HSE06 ΔSCF on r²SCAN+rVV10 geometries run on 2×1-reconstructed Si(100) slab with both atoms of every dimer singly Cl-terminated, surface Cl atom (bonded to Si of the adsorbate; 0.1 Å below the adsorbate-free surface's top heavy atom) beside reacted SiCl2 (turned into Cl3Si (with Cl from the slab, on Si)), coverage 0.85 per nm² (remark: its lab check passed, but had no case like this; other products may be lower) finished: EB(Cl 2p3/2) (adsorbate-free surface E_vac = 0, calibrated to one experimental line) = 204.87 eV
HSE06 ΔSCF on r²SCAN+rVV10 geometries run on amorphous Si₂N₂O surface bearing 1.7 NH₂, 3.4 OH and 3.4 NH nm⁻², Cl atom (bonded to Zr; one of 4 alike) of intact adsorbed ZrCl4, coverage 0.85 per nm² (remark: its lab check passed, but had no case like this; one small patch, and a learned potential made the glass; the surface is metastable, as it has a lower form) finished: EB(Cl 2p3/2) (adsorbate-free surface E_vac = 0, calibrated to one experimental line) = 203.64 eV
RPBE ΔSCF on r²SCAN+rVV10 geometries run on bare (111)-oriented iridium surface, Cl atom (in Cl3Mo; bonded to Mo, and to Ir of the surface; one of 2 alike) of the adsorbed product of the step MoCl4* → MoCl3* + Cl* (earlier: MoCl5 dissociates at its bond to Cl), coverage 0.98 per nm² (remark: its lab check passed, but had no case like this; the product may have lower forms) finished: Cl 2p3/2 BE (vs. EF, one-point calibration to experiment) = 198.46 eV
r²SCAN ΔSCF on r²SCAN+rVV10 geometries run on hydroxylated (001) face of monoclinic-phase ZrO₂ bearing 7.5 bridging OH groups per square nanometer, Cl atom (in AlCl2; bonded to Al) of the adsorbed product of the step O-H* + AlCl3 → O-AlCl2* + HCl, coverage 0.93 per nm² (remark: its lab check passed, but had no case like this; the product may have lower forms) finished: EB(Cl 2p3/2) (adsorbate-free surface E_vac = 0, calibrated to one experimental line) = 203.39 eV
RPBE ΔSCF on r²SCAN+rVV10 geometries run on bare (110)-oriented tantalum surface, Cl atom (in ClW; bonded to W) of reacted WCl5 (split into ClW (on Ta) and 4 × Cl (on Ta)), coverage 0.81 per nm² (remark: its lab check passed, but had no case like this; other products may be lower) finished: Cl 2p3/2 BE (vs. EF, one-point calibration to experiment) = 198.29 eV
r²SCAN ΔSCF on r²SCAN+rVV10 geometries run on hydroxyl-covered α-Al₂O₃(0001) bearing 5.1 bridging and 5.1 terminal OH per nm², Cl atom (bonded to Al of the surface) of reacted SiMe3Cl (split into C3H9Si (on O) and Cl (on Al)), coverage 0.73 per nm² (remark: its lab check passed, but had no case like this; other products may be lower) finished: EB(Cl 2p3/2) (adsorbate-free surface E_vac = 0, calibrated to one experimental line) = 205.03 eV
RPBE ΔSCF on r²SCAN+rVV10 geometries run on Ru(0001), with a quarter layer of O in hcp hollows (2×2), Cl atom (bonded to Ge; one of 3 alike) of intact adsorbed GeCl4, coverage 0.99 per nm² (remark: its lab check passed, but had no case like this; at best metastable, as a reacted form is lower) finished: Cl 2p3/2 BE (vs. EF, one-point calibration to experiment) = 199.17 eV
r²SCAN ΔSCF on r²SCAN+rVV10 geometries run on clean (101̄0) surface of GaN, Cl atom (in Cl3Si; bonded to Si; one of 2 alike) of reacted SiCl4 (split into Cl3Si (on Ga and N) and Cl (on Ga)), coverage 1.01 per nm² (remark: its lab check passed, but had no case like this; other products may be lower) finished: EB(Cl 2p3/2) (adsorbate-free surface E_vac = 0, calibrated to one experimental line) = 204.97 eV